Within ωB97M-V/SMD//B3LYP-D4, the aqueous cleavage of the Si-N bond of Si(CH2SiH3)(OH)2-NHSiH3 (a cluster model of SiCN) by water (helped by NH3) (3 further explicit waters, etchant at 1 mol/L, associative path) (remark: this method missed its lab check; the change with temperature is unreliable; ωB97M-V's Si-N barriers are far below those from measured etch rates) is found to have a Gibbs energy barrier at 80 °C (largest rise from the reactants or any minimum reached first) of 88.7 kJ/mol and a log10 of the Eyring rate per bond in s⁻¹ (80 °C, 1 mol/L of etchant) of -0.3.
the cleavage of the In–N bond by HF in water for the In(OH)₂(H₂O)-NHIn(OH)₂(H₂O) cluster model of InN (3 extra explicit H2O, [etchant] = 1 M, incoming ligand coordinates to the metal first) was studied in ωB97M-V/SMD//B3LYP-D4 (remark: this method missed its lab check; the change with temperature is unreliable; the metal has fewer neighbors than in many solids, so may react far more easily than its film; the metal may hold too few waters; ωB97M-V's barriers on metals are below measured ones; forms with a further bridge, which can be much lower, were left out), where its Gibbs energy barrier at 80 °C (largest rise from the reactants or any minimum reached first) equals 59.0 kJ/mol and its log10 of the Eyring rate per bond in s⁻¹ (80 °C, 1 mol/L of etchant) equals 4.1.
Within ωB97M-V/SMD//B3LYP-D4, the aqueous cleavage of the Si-O bond of SiF3-OSiH3 (a cluster model of SiO2) by HF2⁻ (6 further explicit waters, etchant at 1 mol/L, associative path) (remark: this method missed its lab check; the change with temperature is unreliable) is found to have a Gibbs energy barrier at 80 °C (largest rise from the reactants or any minimum reached first) of 38.6 kJ/mol and a log10 of the Eyring rate per bond in s⁻¹ (80 °C, 1 mol/L of etchant) of 7.2.
Within ωB97M-V/SMD//B3LYP-D4, the cleavage of the Zr–O bond by HF in water for the Zr(OH)₃-OZr(OH)₃ cluster model of ZrO₂ (4 extra explicit H2O, [etchant] = 1 M, incoming ligand coordinates to the metal first) (remark: this method missed its lab check; the change with temperature is unreliable; the metal has fewer neighbors than in many solids, so may react far more easily than its film; the metal may hold too few waters; ωB97M-V's barriers on metals are below measured ones; forms with a further bridge, which can be much lower, were left out) is found to have a Gibbs energy barrier at 80 °C (largest rise from the reactants or any minimum reached first) of 57.2 kJ/mol and a log10 of the Eyring rate per bond in s⁻¹ (80 °C, 1 mol/L of etchant) of 4.4.
Within ωB97M-V/SMD//B3LYP-D4, OH⁻-mediated Cd–S bond scission in the CdS model cluster Cd(OH)(H₂O)₂-SH in water (hydrolysis reaction, 3 additional explicit waters, etchant concentration 1 mol/L) (remark: this method missed its lab check; the change with temperature is unreliable; the metal has fewer neighbors than in many solids, so may react far more easily than its film; the metal may hold too few waters; ωB97M-V's barriers on metals are below measured ones) is found to have a Gibbs energy barrier at 80 °C (largest rise from the reactants or any minimum reached first) of 60.5 kJ/mol and a log10 of the Eyring rate per bond in s⁻¹ (80 °C, 1 mol/L of etchant) of 3.9.
OH⁻-mediated Zr–O bond scission in the ZrO₂ model cluster Zr(OH)₃-OZr(OH)₃ in water (hydrolysis, 1 extra explicit water, 1 M etchant) was studied in ωB97M-V/SMD//B3LYP-D4 (remark: this method missed its lab check; the change with temperature is unreliable; the metal has fewer neighbors than in many solids, so may react far more easily than its film; the metal may hold too few waters; with so few waters the barrier may be far off; ωB97M-V's barriers on metals are below measured ones; forms with a further bridge, which can be much lower, were left out), where its Gibbs energy barrier at 80 °C (largest rise from the reactants or any minimum reached first) equals 58.4 kJ/mol and its log10 of the Eyring rate per bond in s⁻¹ (80 °C, 1 mol/L of etchant) equals 4.2.
Within ωB97M-V/SMD//B3LYP-D4, hydrolysis of the Si–N bond in the SiCN cluster model SiF₃-NHCH₃ by H2O in aqueous solution (pure water, 3 explicit water molecules added, via the associative pathway) (remark: this method missed its lab check; the change with temperature is unreliable; ωB97M-V's Si-N barriers are far below those from measured etch rates) is found to have a Gibbs energy barrier at 80 °C (largest rise from the reactants or any minimum reached first) of 47.0 kJ/mol, a log10 of the Eyring rate per bond in s⁻¹ (80 °C, in pure water) of 5.9, a Gibbs energy barrier at 160 °C (largest rise from the reactants or any minimum reached first) of 46.8 kJ/mol and a log10 of the Eyring rate per bond in s⁻¹ (160 °C, in pure water) of 7.3.
Within ωB97M-V/SMD//B3LYP-D4, the Si-C bond-breaking step in the wet etch of Si(OH)₂F-CH₃ (cluster model of an organosilicate low-k dielectric) by aqueous OH⁻ with N(CH₃)₄⁺ (1 M pre-complexed etchant, +3 explicit H2O, associative route) (remark: this method missed its lab check; the change with temperature is unreliable; B3LYP-D4 and ωB97M-V disagree, so the saddle may be misplaced) is found to have a Gibbs energy barrier at 80 °C (largest rise from the reactants or any minimum reached first) of 130.5 kJ/mol and a log10 of the Eyring rate per bond in s⁻¹ (80 °C, 1 mol/L of preassociated etchant) of -6.4.
the oxidation of Ge(GeH₃)(SiH₃)(OH)–SiH₃ (SiGe model cluster) at the Ge–Si bond by CH3COOOH(aq) (3 more waters included explicitly, 1 mol dm⁻³ etchant, oxidation proceeds stepwise) was studied in ωB97M-V/SMD//B3LYP-D4 (remark: this method missed its lab check; the change with temperature is unreliable; the vibrations don't confirm a saddle; ωB97M-V's barriers for Ge and SiGe are far above those from measured etch rates), where its Gibbs energy barrier at 80 °C (largest rise from the reactants or any minimum reached first) equals 85.6 kJ/mol and its log10 of the Eyring rate per bond in s⁻¹ (80 °C, 1 mol/L of etchant) equals 0.2.
Within ωB97M-V/SMD//B3LYP-D4, the aqueous reaction in which a water molecule, assisted by HF, cleaves the Si-Br bond of SiH₃-Br (extra explicit waters: 3, etchant: 1 M, mechanism: associative) (remark: this method missed its lab check; the change with temperature is unreliable; another of the molecules may react from a side branch more easily; another path, with a much lower barrier, may be taken instead; rough, as its top isn't a saddle) is found to have a Gibbs energy barrier at 80 °C (largest rise from the reactants or any minimum reached first) of 38.3 kJ/mol and a log10 of the Eyring rate per bond in s⁻¹ (80 °C, 1 mol/L of etchant) of 7.2.
the aqueous cleavage of the Si-O bond of Si(CH=CH2)(CH3)2-OSiH3 (a cluster model of a silylated oxide or low-k film) by F⁻ (3 further explicit waters, etchant at 1 mol/L, associative path) was studied in ωB97M-V/SMD//B3LYP-D4 (remark: this method missed its lab check; the change with temperature is unreliable), where its Gibbs energy barrier at 80 °C (largest rise from the reactants or any minimum reached first) equals 94.2 kJ/mol and its log10 of the Eyring rate per bond in s⁻¹ (80 °C, 1 mol/L of etchant) equals -1.1.
Within ωB97M-V/SMD//B3LYP-D4, Si–Si bond cleavage in the silicon cluster model SiF₃-SiH₃ by HF and H₃O⁺ in aqueous solution (1 M pre-complexed etchant, +3 explicit H2O, associative route) (remark: this method missed its lab check; the change with temperature is unreliable) is found to have a Gibbs energy barrier at 80 °C (largest rise from the reactants or any minimum reached first) of 145.7 kJ/mol and a log10 of the Eyring rate per bond in s⁻¹ (80 °C, 1 mol/L of preassociated etchant) of -8.7.
the oxidation of Ge(SiH₃)(OH)F–SiH₃ (SiGe model cluster) at the Ge–Si bond by CH3COOOH(aq) (3 more waters included explicitly, 1 mol dm⁻³ etchant, oxidation proceeds stepwise) was studied in ωB97M-V/SMD//B3LYP-D4 (remark: this method missed its lab check; the change with temperature is unreliable; ωB97M-V's barriers for Ge and SiGe are far above those from measured etch rates), where its Gibbs energy barrier at 80 °C (largest rise from the reactants or any minimum reached first) equals 79.6 kJ/mol and its log10 of the Eyring rate per bond in s⁻¹ (80 °C, 1 mol/L of etchant) equals 1.1.
Within ωB97M-V/SMD//B3LYP-D4, aqueous-phase silicon–nitrogen bond hydrolysis assisted by H₃PO₄ in silicon nitride modeled as the Si(OH)₃-NHSiF₃ cluster (extra explicit waters: 3, etchant: 1 M, mechanism: associative) (remark: this method missed its lab check; the change with temperature is unreliable; ωB97M-V's Si-N barriers are far below those from measured etch rates) is found to have a Gibbs energy barrier at 80 °C (largest rise from the reactants or any minimum reached first) of 88.4 kJ/mol, a log10 of the Eyring rate per bond in s⁻¹ (80 °C, 1 mol/L of etchant) of -0.2, a Gibbs energy barrier at 160 °C (largest rise from the reactants or any minimum reached first) of 106.5 kJ/mol and a log10 of the Eyring rate per bond in s⁻¹ (160 °C, 1 mol/L of etchant) of 0.1.
aqueous H₂O₂ with HCl oxidizing the Si-Si bond of the Si native-oxide model cluster SiH(OSiH₃)(SiH₃)-SiH₃ (3 extra explicit H2O, preassociated etchant at 1 mol/L, concerted oxidation) was studied in ωB97M-V/SMD//B3LYP-D4 (remark: this method missed its lab check; the change with temperature is unreliable), where its Gibbs energy barrier at 80 °C (largest rise from the reactants or any minimum reached first) equals 123.7 kJ/mol and its log10 of the Eyring rate per bond in s⁻¹ (80 °C, 1 mol/L of preassociated etchant) equals -5.4.
Within ωB97M-V/SMD//B3LYP-D4, Si-Si bond oxidation by CH3CO3H with HF in aqueous solution, SiH(SiH₃)F-SiH₃ cluster model of silicon (3 extra explicit H2O, preassociated etchant at 1 mol/L, multistep oxidation) (remark: this method missed its lab check; the change with temperature is unreliable) is found to have a Gibbs energy barrier at 80 °C (largest rise from the reactants or any minimum reached first) of 91.8 kJ/mol and a log10 of the Eyring rate per bond in s⁻¹ (80 °C, 1 mol/L of preassociated etchant) of -0.7.
cleavage of the Si–N bond of the SiF₂-NH unit of cyclic SiF₂NH(SiH₂NH)₃, a cluster model of Si3N4, by F⁻ in aqueous solution (extra explicit waters: 3, etchant: 1 M, mechanism: associative) was studied in ωB97M-V/SMD//B3LYP-D4 (remark: this method missed its lab check; the change with temperature is unreliable; ωB97M-V's Si-N barriers are far below those from measured etch rates), where its Gibbs energy barrier at 80 °C (largest rise from the reactants or any minimum reached first, even off the path) equals 64.8 kJ/mol and its log10 of the Eyring rate per bond in s⁻¹ (80 °C, 1 mol/L of etchant) equals 3.3.
Within ωB97M-V/SMD//B3LYP-D4, the aqueous cleavage of the Si-N bond of SiF3-NHSiH3 (a cluster model of silicon nitride) by OH⁻ (4 further explicit waters, etchant at 1 mol/L, associative path) (remark: this method missed its lab check; the change with temperature is unreliable; ωB97M-V's Si-N barriers are far below those from measured etch rates) is found to have a Gibbs energy barrier at 80 °C (largest rise from the reactants or any minimum reached first) of 60.3 kJ/mol and a log10 of the Eyring rate per bond in s⁻¹ (80 °C, 1 mol/L of etchant) of 3.9.
Within ωB97M-V/SMD//B3LYP-D4, the cleavage of the Ti–O bond by HCl in water for the TiF₃-OTi(OH)₃ cluster model of TiO₂ (route starting with metal binding of the new group, in 1 M pre-associated etchant with 3 extra explicit solvent waters) (remark: this method missed its lab check; the change with temperature is unreliable; the metal has fewer neighbors than in many solids, so may react far more easily than its film; the metal may hold too few waters; ωB97M-V's barriers on metals are below measured ones; forms with a further bridge, which can be much lower, were left out) is found to have a Gibbs energy barrier at 80 °C (largest rise from the reactants or any minimum reached first) of 63.8 kJ/mol and a log10 of the Eyring rate per bond in s⁻¹ (80 °C, 1 mol/L of preassociated etchant) of 3.4.
Within ωB97M-V/SMD//B3LYP-D4, Si–O bond cleavage by H2O in the PSG cluster model SiF₃-OPO(OH)₂ in aqueous solution (pure water, 3 explicit water molecules added, via the associative pathway) (remark: this method missed its lab check; the change with temperature is unreliable) is found to have a Gibbs energy barrier at 80 °C (largest rise from the reactants or any minimum reached first) of 21.4 kJ/mol and a log10 of the Eyring rate per bond in s⁻¹ (80 °C, in pure water) of 9.7.
the cleavage of the Sn–O bond by HCl in water for the SnF₃-OSn(OH)₃ cluster model of SnO₂ (route starting with metal binding of the new group, in 1 M pre-associated etchant with 3 extra explicit solvent waters) was studied in ωB97M-V/SMD//B3LYP-D4 (remark: this method missed its lab check; the change with temperature is unreliable; the metal has fewer neighbors than in many solids, so may react far more easily than its film; the metal may hold too few waters; ωB97M-V's barriers on metals are below measured ones; forms with a further bridge, which can be much lower, were left out), where its Gibbs energy barrier at 80 °C (largest rise from the reactants or any minimum reached first) equals 67.8 kJ/mol and its log10 of the Eyring rate per bond in s⁻¹ (80 °C, 1 mol/L of preassociated etchant) equals 2.8.
Within ωB97M-V/SMD//B3LYP-D4, the aqueous cleavage of the Si-O bond of Si(OH)3-OAs(OH)2 (a cluster model of arsenic-doped oxide) by HO2⁻ (keeping its O-O bond) (extra explicit waters: 3, etchant: 1 M, mechanism: associative) (remark: this method missed its lab check; the change with temperature is unreliable) is found to have a Gibbs energy barrier at 80 °C (largest rise from the reactants or any minimum reached first) of 38.2 kJ/mol and a log10 of the Eyring rate per bond in s⁻¹ (80 °C, 1 mol/L of etchant) of 7.2.
the aqueous cleavage of the Ti-N bond of Ti(OOH)(OH)2-NHTi(OH)3 (a cluster model of titanium nitride in peroxide) by H2O2 (keeping its O-O bond) (3 further explicit waters, etchant at 1 mol/L, a path on which the metal first binds the new group) was studied in ωB97M-V/SMD//B3LYP-D4 (remark: this method missed its lab check; the change with temperature is unreliable; the vibrations don't confirm a saddle; the metal has fewer neighbors than in many solids, so may react far more easily than its film; the metal may hold too few waters; ωB97M-V's barriers on metals are below measured ones; forms with a further bridge, which can be much lower, were left out), where its Gibbs energy barrier at 80 °C (largest rise from the reactants or any minimum reached first) equals 49.0 kJ/mol and its log10 of the Eyring rate per bond in s⁻¹ (80 °C, 1 mol/L of etchant) equals 5.6.
the aqueous cleavage of the Ge-O bond of Ge(GeH3)3-OGeH3 (a cluster model of germanium's native oxide) by acid hydrolysis with H3O⁺ (extra explicit waters: 3, etchant: 1 M, mechanism: associative) was studied in ωB97M-V/SMD//B3LYP-D4 (remark: this method missed its lab check; the change with temperature is unreliable; rough, as its top isn't a saddle), where its Gibbs energy barrier at 80 °C (largest rise from the reactants or any minimum reached first) equals 39.6 kJ/mol, its log10 of the Eyring rate per bond in s⁻¹ (80 °C, 1 mol/L of etchant) equals 7.0, its Gibbs energy barrier at 160 °C (largest rise from the reactants or any minimum reached first) equals 54.1 kJ/mol and its log10 of the Eyring rate per bond in s⁻¹ (160 °C, 1 mol/L of etchant) equals 6.4.